First-principles data

| Crystal | Space group | Case | Theory | Remark | Result |
|---|---|---|---|---|---|
| gray selenium (Se) | - | [1-100], [0001] shear strain component = +4.5% | PBE+D3(BJ) | - | ⟨dNN⟩ 2.442 Å; minimum first-shell distance around Se 2.440 Å; longest Se bond length in the first coordination shell 2.446 Å |
| ordered TiSe0.25Te1.75 | P3m1, #156 | constrained to the Mo4SeTe7 lattice | rev-vdW-DF2 | - | ⟨dNN⟩ 2.719 Å; mean bond length between the Ti site and its 6 nearest neighbours 2.730 Å |
| Tl2LaLuS4 | C2/m | on the lattice of Cs2LaLuS4 | GGA-PBE | - | ⟨dNN⟩ 2.824 Å; mean bond length between the Tl site and its 6 nearest neighbours 3.538 Å |
| infinite-layer CaCuO2 | - | biaxially strained by +3.6% in the (001) plane, cell otherwise fixed | LDA | - | ⟨dNN⟩ 2.095 Å; minimum first-shell distance around Ca 2.499 Å; longest Ca bond length in the first coordination shell 2.499 Å |
| MnSbO3 | R3m | -3% biaxial strain in the (0001) plane, other dimensions held | GGA-PBEsol | - | ⟨dNN⟩ 1.944 Å; minimum first-shell distance around Sb 2.089 Å; longest Sb bond length in the first coordination shell 2.089 Å |
| Co2PtNi | Cmmm, #65 | -2.25% [001] uniaxial strain, lateral dimensions fixed | GGA-PBEsol | - | ⟨dNN⟩ 2.523 Å; minimum first-shell distance around Ni 2.523 Å; longest Ni bond length in the first coordination shell 2.540 Å |
| Nb4WC5 | R-3m, #166 | constrained to the Zr4WC5 lattice | GGA-PBEsol | - | ⟨dNN⟩ 2.285 Å; mean bond length between the Nb site and its 6 nearest neighbours 2.310 Å |
| Ga2AlBP4 | Pm | -4.5% biaxial strain in the (001) plane, other dimensions held | GGA-PBEsol | - | ⟨dNN⟩ 2.107 Å; minimum first-shell distance around Al 2.251 Å; longest Al bond length in the first coordination shell 2.292 Å |
| ordered PbZr0.5Ti0.5O3 | Pmm2, #25 | biaxially strained by +1% in the (001) plane, cell otherwise fixed | r²SCAN | - | ⟨dNN⟩ 2.045 Å; minimum first-shell distance around O 1.757 Å; longest O bond length in the first coordination shell 2.139 Å |
| molybdenum trioxide | - | 2D sheet, uniaxially strained in-plane by +1%, normal to a shortest lattice vector, remaining dimensions unchanged | GGA-PBE | - | ⟨dNN⟩ 1.766 Å; thickness between the outermost atoms 6.354 Å; minimum first-shell distance around Mo 1.680 Å; longest Mo bond length in the first coordination shell 2.235 Å |
| LaBrCl2 | Pm, #6 | +3% [100] uniaxial strain, lateral dimensions fixed | GGA-PBEsol | - | ⟨dNN⟩ 2.959 Å; minimum first-shell distance around La 2.910 Å; longest La bond length in the first coordination shell 3.125 Å |
| beta-silicon nitride | - | +2.25% [0001] uniaxial strain, lateral dimensions fixed | GGA-PBE | - | ⟨dNN⟩ 1.750 Å; minimum first-shell distance around N 1.748 Å; longest N bond length in the first coordination shell 1.769 Å |
| W2MoVS8 | Pmm2, #25 | biaxially strained by +1.5% in the (010) plane, cell otherwise fixed | PBE+D3(BJ) | - | ⟨dNN⟩ 2.389 Å; minimum first-shell distance around W 2.392 Å; longest W bond length in the first coordination shell 2.413 Å |
| ordered HfSn0.5Ge0.5O4 | Immm, #71 | biaxially strained by +1% in the (100) plane, cell otherwise fixed | r²SCAN | - | ⟨dNN⟩ 1.983 Å; minimum first-shell distance around Hf 2.055 Å; longest Hf bond length in the first coordination shell 2.121 Å |
| LuIn2GaO6 | P-6m2, #187 | constrained to the ScIn2GaO6 lattice | GGA-PBE | - | ⟨dNN⟩ 2.061 Å; mean bond length between the Lu site and its 5 nearest neighbours 2.076 Å |
| GeSb2Se2Te2 | R3m, #160 | +2% [11-20] uniaxial strain, lateral dimensions fixed | rev-vdW-DF2 | - | ⟨dNN⟩ 2.877 Å; minimum first-shell distance around Te 2.817 Å; longest Te bond length in the first coordination shell 3.200 Å |
| MoSSe | - | sheet, +1.5% uniaxial strain in its plane, at right angles to a shortest lattice vector, other dimensions held | GGA-PBEsol | - | ⟨dNN⟩ 2.437 Å; thickness between the outermost atoms 3.207 Å; minimum first-shell distance around Mo 2.399 Å; longest Mo bond length in the first coordination shell 2.522 Å |
| Ag4ClI3 | P3m1 | +2% uniaxial strain along [11-20], other dimensions held | PBE+D3(BJ) | - | ⟨dNN⟩ 2.786 Å; minimum first-shell distance around Cl 2.635 Å; longest Cl bond length in the first coordination shell 2.713 Å |
| ScZrTaV | Pmm2, #25 | biaxially strained by +2.25% in the (001) plane, cell otherwise fixed | GGA-PBEsol | - | ⟨dNN⟩ 2.889 Å; minimum first-shell distance around V 2.879 Å; longest V bond length in the first coordination shell 3.435 Å |
| VSnSe4 | P2/m, #10 | -4.5% [010] uniaxial strain, lateral dimensions fixed | rVV10 | - | ⟨dNN⟩ 2.567 Å; minimum first-shell distance around V 2.524 Å; longest V bond length in the first coordination shell 2.532 Å |
| LiNbSO | Pmm2, #25 | -2.4% [100] uniaxial strain, lateral dimensions fixed | GGA-PBE | - | ⟨dNN⟩ 2.064 Å; minimum first-shell distance around S 2.370 Å; longest S bond length in the first coordination shell 2.394 Å |
| Cd2Si2As3I3 | Cm, #8 | constrained to the Cd2Si2As3Br3 lattice | rev-vdW-DF2 | - | ⟨dNN⟩ 2.677 Å; mean first-shell distance ⟨R⟩ for the I site 2.904 Å |
| MgPb4S3Se2 | Cm, #8 | [001], [010] shear strain component = +3% | r²SCAN | - | ⟨dNN⟩ 2.776 Å; minimum first-shell distance around S 2.627 Å; longest S bond length in the first coordination shell 3.200 Å |
| HfN | P63/mmc | - | GGA-PBE | doubtful | ⟨dNN⟩ 2.271 Å; unit-cell edge length c 5.439 Å |
| Cd4SiS6 | Cc | +3% shear strain between [010] and [001] | GGA-PBEsol | - | ⟨dNN⟩ 2.340 Å; minimum first-shell distance around Si 2.111 Å; longest Si bond length in the first coordination shell 2.143 Å |
| strontium stannate | P4/mmm, #123 | constrained to the SrTiO3 lattice | GGA-PBEsol | - | ⟨dNN⟩ 2.107 Å; mean bond length between the Sn site and its 6 nearest neighbours 1.947 Å |
| CaTiO2Te | P3m1, #156 | [0001], [1-100] shear strain component = +2.25% | GGA-PBE | - | ⟨dNN⟩ 2.217 Å; minimum first-shell distance around O 1.906 Å; longest O bond length in the first coordination shell 2.685 Å |
| aluminum sulfide | Cc, #9 | biaxially strained by -4.5% in the (001) plane, cell otherwise fixed | GGA-PBEsol | - | ⟨dNN⟩ 2.204 Å; minimum first-shell distance around S 2.162 Å; longest S bond length in the first coordination shell 2.304 Å |
| orthorhombic MnCoSi | - | [010], [100] shear strain component = +4.5% | GGA-PBE | - | ⟨dNN⟩ 2.321 Å; minimum first-shell distance around Mn 2.462 Å; longest Mn bond length in the first coordination shell 2.776 Å |
| RuCo2NiSi8 | Pmmm | +3.6% shear strain between [010] and [100] | GGA-PBEsol | - | ⟨dNN⟩ 2.306 Å; minimum first-shell distance around Ni 2.312 Å; longest Ni bond length in the first coordination shell 2.356 Å |
| ordered In0.4Ga0.2Al0.4As | R3m, #160 | constrained to the In2GaAl2P5 lattice | GGA-PBEsol | - | ⟨dNN⟩ 2.400 Å; mean bond length between the As site and its 4 nearest neighbours 2.439 Å |
| cubic perovskite potassium zinc fluoride | Pm-3m, #221 | -2.4% [001] uniaxial strain, lateral dimensions fixed | GGA-PBE | - | ⟨dNN⟩ 2.208 Å; minimum first-shell distance around F 2.014 Å; longest F bond length in the first coordination shell 2.064 Å |